* a free-standing (110) film of 6 cation layers cut from rutile (P42/mnm) TiO2, 2×1 cell, bare, doped with 1 Hf for Ti per 38 Å² cell, dopants in the middle layers: r²SCAN+rVV10 (remark: not checked against measurements; the k-mesh can miss a band edge) ionization potential (IP) at the face with the higher vacuum level 7.72 eV, E$_{vac}$ − E$_{VBM}$ at the surface with the lower E$_{vac}$ 7.50 eV, higher-vacuum-level-side electron affinity 5.47 eV, E$_{vac}$ − E$_{CBM}$ on the side where the vacuum level is lower 5.25 eV, computed band-gap energy (counting any surface states) 2.2 eV
* clean cubic TaN(100) in a distorted geometry, surface Ta atom (bonded to H and 4 N, and to Si of the adsorbate; 0.5 Å below the adsorbate-free surface's top heavy atom; one of 2 alike) beside reacted SiH3 (split into SiH (on N and Ta) and 2 × H (on Ta)), coverage 0.65 per nm²: RPBE ΔSCF on r²SCAN+rVV10 geometries (remark: its lab check passed, but had no case like this; the thin slab distorts; the surface is metastable, as it has a lower form; the slab is probably too thin, so it may be 0.4 eV off; other products may be lower) Ta 4f7/2 binding energy shift relative to the substrate peak -0.95 eV
* clean (001) surface of germanium with 2×1 periodicity, reaction H2O(g) → OH* + H* (dissociative adsorption; OH goes to the Sn atom and H to the Ge atom) at neighbouring atoms of two dimers in one row (bare Ge and bare Sn), 2.56 nm² cell: rev-vdW-DF2//r²SCAN+rVV10 (remark: r2SCAN+rVV10 missed its lab check on barriers) transition-state energy relative to the adsorbed state 0.90 eV, apparent barrier referenced to separated reactants 0.38 eV, reverse reaction barrier 0.79 eV
* slab of GaN(0001) passivated with NH$_2$ on ¾ of its uppermost Ga atoms and NH$_3$ on the remaining ¼, after one-for-one replacement of NH$_2$ by Cl to a coverage of 1.0 Cl/nm², 1.05 nm² cell: RPBE//r²SCAN+rVV10 (remark: the polar slab has an unscreened field) shift of the vacuum level from the unmodified surface, relative to the potential deep in the slab 0.30 eV
* decomposition of adsorbed CNH$_2$ to adsorbed NH$_2$ and adsorbed atomic carbon on Co/Si-terminated CoSi$_2$(110): rev-vdW-DF2 (remark: not checked against measurements) reaction energy at infinite separation of the adsorbed species -0.33 eV
* alpha-Al2O3 [R-3c], N on O's site next to interstitial Cu, charge -1, spin 1/2, about C1 symmetry, nucleus: O with 3 Al at 1.82 to 1.88 Å and 1 Cu at 2.01 Å, 2.53 Å from the atom with the most spin: DD-PBE0 on HSE06 geometries (remark: this charge is never the stable one) isotropic ¹⁷O HFCC -171 MHz, uniaxial hyperfine constant b of the oxygen-17 nucleus (A∥ = a + 2b) -19.0 MHz, ¹⁷O quadrupole coupling constant 2.39 MHz, net unpaired spin inside the atomic Voronoi polyhedron 0.127 electrons
* gas-phase ion-pair formation e⁻ + Co(acac)(CO) → Co(acac)⁻ + CO⁺ + e⁻, acac: acetylacetonato: ωB97M-V//ωB97X-D3(BJ) (remark: not checked against measurements) minimum energy thermochemically required for the reaction at 0 K 15.48 eV
* amorphous oxide of In and Ga in the atomic ratio 1:1, Ga atom (with a share of the trapped electrons; neighbours O at 1.88, 1.95 and 1.99 Å; nearest metal Ga at 2.55 Å; 1.69 Å from the defect) at an O vacancy (charge 0; the missing O was bonded to 1 In and 2 Ga; nearest metals Ga at 1.5 Å, Ga at 1.7 Å, In at 2.3 Å, In at 3.5 Å and In at 3.6 Å): r2SCAN (remark: not checked against measurements; a learned potential made the glass; with the core hole its sign may differ) initial-state ΔBE(Ga 1s) vs. the Ga mean in the defect-free film -0.02 eV, initial-state Ga 1s core-level shift (CLS) from the same atom's binding energy in the pristine structure -0.04 eV
* zinc blende Al0.67Sc0.33N with Hf on 8.33% of the cation sites and C on 8.33% of the anion sites, stress-free, one quasi-random Al28Sc16Hf4C4N44 cell: HSE06 on r²SCAN+rVV10 geometries (remark: not checked against measurements) valence band top measured from that of the wurtzite phase, using anion alignment -0.10 eV, conduction band edge position relative to the wurtzite conduction band edge, aligned at the anions -0.73 eV
* a-InGaZnO$_4$ surface at a coverage of 6.9 OH/nm², band of the O-H stretch of hydrogen-bonded OH bonded to Ga and In (the higher in wavenumber of 2 such; one mode per cell) at the reacting site before the step O-H* + O-WF5* → (O)2WF4* + HF (earlier: WF6 binds at O-H and loses F as HF), 1.2 nm² cell: rev-vdW-DF2 (remark: such values missed their lab check in r2SCAN+rVV10; one small patch, and a learned potential made the glass) harmonic wavenumber 3509 cm-1
* ordered Hf$_{0.5}$Zr$_{0.5}$O$_2$ [No. 7], Ag$_{\mathrm{Hf}}$ center, net spin 0 μB at charge -1 and 1 μB at charge -2: HSE06 (remark: such values missed their lab check) 0 K emission peak width (FWHM) for capture of a CBM electron by the -1 charge state 0.60 eV
* reaction Ru(CH2CHCHCH2)(PhEt)* + O* → Ru(PhEt)* + CH2CHCHCH2O* on Ru(10-11), PhEt: ethylbenzene: harmonic transition-state theory on rev-vdW-DF2 (remark: this method missed its lab check on barriers; the barrier may be far too high, as the path may not begin at the reactant's lowest pose; an earlier saddle may be higher) log10 k$_b$ (s⁻¹ per site, unit coverages) at 300 °C 1.2
* cubic gallium arsenide, V$_{\mathrm{As}}$–Sn$_{\mathrm{Ga}}$, net spin 0 μB at charge +2 and 1 μB at charge +1: DD-r²SCAN (remark: one charge is never the lowest (negative U); such values missed their lab check) vertical transition energy for radiative electron capture, initial charge state +2 0.20 eV, vertical optical transition energy for electron ionization at q = +1 1.03 eV, vertical emission energy for radiative hole capture at charge state +1 0.32 eV, vertical photoionization energy for hole emission from charge state +2 1.15 eV
* amorphous Ga-Zn oxide (Ga:Zn = 5:1), Ga atom (neighbours O at 1.78, 1.84, 1.88 and 2.09 Å; nearest metal Ga at 3.11 Å; 1.68 Å from the defect) at an O vacancy (charge +2; the missing O was bonded to 3 Ga; nearest metals Ga at 1.7 Å, Ga at 2.4 Å, Ga at 2.7 Å, Ga at 2.9 Å and Ga at 3.2 Å): HSE06 ΔSCF on r²SCAN geometries (remark: not checked against measurements; a learned potential made the glass; without the cell's charged background, about 0.2 eV higher per unit of positive charge) Ga 2p core-level shift (CLS) from the mean Ga binding energy in the pristine film 0.48 eV
* substitutional defect Sb_Bi in an unsupported BiOCl sheet one monolayer thick: r²SCAN+rVV10 (remark: not checked against measurements) E$_{form}$ of the neutral defect relative to elemental solid Sb and solid Bi 0.36 eV
* cubic diamond (carbon), Ni$_{\mathrm{C}}$ center, charge 0, spin 1, about C3v symmetry, nucleus: C with 4 C at 1.53 to 1.55 Å, 3.85 Å from the atom with the most spin, mean of 3 alike: HSE06 smallest-magnitude principal value of the ¹³C hyperfine tensor 6.49 MHz, principal ¹³C hyperfine coupling constant of intermediate magnitude 6.60 MHz, largest-magnitude principal value of the ¹³C hyperfine tensor 10.1 MHz, core-polarization correction to the ¹³C Fermi-contact hyperfine coupling -1.01 MHz
* SiH$_2$Cl$_2$* → SiH$_2$Cl* + Cl* on TaSi$_2$(10$\bar{1}$2), Si-terminated, 7.9 CH$_3$ nm⁻² precoverage, 1.53 nm² cell: harmonic transition-state theory on r²SCAN+rVV10//rev-vdW-DF2 (remark: the same calculation in rev-vdW-DF2 missed its lab check on clean surfaces' barriers; the surface itself rearranges; an adsorbed state may be short-lived; it may split as it lands; the layer has a lower arrangement that the search missed; the layer rearranges into a higher form than its reference, and a lower one may exist; the barrier may be far too high, as the top wasn't joined to the reactant; no saddle, as the path falls straight to the products; further bonds break past the saddle) base-10 logarithm of the forward reaction rate constant in s⁻¹ at 200 °C -14.3, base-10 logarithm of the forward reaction rate constant in s⁻¹ at 300 °C -10.0, base-10 logarithm of the forward reaction rate constant in s⁻¹ at 400 °C -7.0
* AbbA CaB stacking configuration of the parallel CdCl$_2$-on-GaSe bilayer, sites lettered from the bottom, anions in capitals, strained to a common lattice: HSE06 on r²SCAN+rVV10 geometries (remark: not checked against measurements) computed band-gap energy 2.7 eV
* substitutional Ru (Si site) at the (101) twin boundary of NiSi in the MnP structure, 0.99 solute atoms per nm²: r2SCAN (remark: not checked against measurements; a lower structure may exist) lowest segregation energy relative to the same kind of site in bulk NiSi (negative if bound) -1.33 eV
* monoclinic hafnia [No. 14], H$_{\mathrm{i}}$–Ba$_{\mathrm{Hf}}$, charge 0, spin 1/2, about C1 symmetry, nucleus: O with 3 Hf at 2.00 to 2.88 Å, 1 O at 2.04 Å and 1 Ba at 2.44 Å, 2.04 Å from the atom with the most spin: PBEsol on HSE06 geometries (remark: this charge is never the stable one) isotropic ¹⁷O HFCC -47.7 MHz, uniaxial hyperfine constant b of the oxygen-17 nucleus (A∥ = a + 2b) -64.4 MHz, ¹⁷O quadrupole coupling constant -5.51 MHz, net unpaired spin inside the atomic Voronoi polyhedron 0.395 electrons
* (111) surface of germanium with one H atop every top-layer Ge atom, etch step (*Ge)SiCl3 + H(g) → *Ge• + SiHCl3(g) (H• breaking the last Si-Ge back bond, from the Si side), 1.25 nm² cell: RPBE//r²SCAN+rVV10 (remark: not checked against measurements) ΔE (separated reactants → separated products) -1.77 eV, reaction energy before product desorption, relative to the separated reactants -1.48 eV, product desorption energy -0.30 eV
* interstitial C at the asymmetric 35.4° grain boundary (1 -4 1)/(-11 -4 5) (Σ27) in bcc W, site ranked 55 of 77 from the most stable by a learned potential, 0.78 solute atoms per nm²: PBEsol (remark: not checked against measurements; may depend on the cell's size) solute segregation energy with respect to the most stable solute site in bulk W (negative for attraction) -0.82 eV
* atomic H adsorbed on Ir(211) precovered with 1.6 acac per nm², 1.82 nm² cell, acac: acetylacetonate: optB88-vdW//rev-vdW-DF2 (remark: the same calculation in rev-vdW-DF2 missed its lab check on clean surfaces; the layer has a lower arrangement that the search missed; the search may have missed a lower arrangement of the layer; the clean surface's cell may differ in width) ΔΔE_ads vs. clean surface (positive = weaker binding) 0.02 eV
* wurtzite-phase Zn$_{0.67}$Mg$_{0.33}$O (0001) layer between two grounded Hf-terminated HfN (111) contacts, 8 cation planes thick, ordered alloy with zigzag chains of the rarer cation, rock-salt HfN strained to fit the film, single domain, planes counted from the interface that the polarization points away from: r²SCAN+rVV10 (remark: not checked against measurements; an interface reacted) layer-resolved out-of-plane cation–anion polar shift (cation layer 1) 2.20 Å, layer-resolved out-of-plane cation–anion polar shift (cation layer 2) 0.59 Å, layer-resolved out-of-plane cation–anion polar shift (cation layer 3) 0.59 Å, layer-resolved out-of-plane cation–anion polar shift (cation layer 4) 0.59 Å, layer-resolved out-of-plane cation–anion polar shift (cation layer 5) 0.58 Å, layer-resolved out-of-plane cation–anion polar shift (cation layer 6) 0.56 Å